monoclinic ZrO$_2$ [P2$_1$/c], Ta$_{\mathrm{Zr}}$-Ca$_{\mathrm{Zr}}$ associate, charge 0, spin 1/2, about C1 symmetry, nucleus: O with 2 Zr at 2.13 to 2.22 Å and 1 Ca at 2.28 Å, with the most spin / hybrid DFT (HSE06) (remark: this charge is never the stable one) / ¹⁷O principal hyperfine coupling constant (smallest in magnitude): 83.3 MHz / ¹⁷O HFC principal value A$_{ii}$ (second largest in magnitude): 84.4 MHz / oxygen-17 hyperfine interaction tensor eigenvalue farthest from zero: -290 MHz / core spin-polarisation contribution to A$_{iso}$(¹⁷O): 106 MHz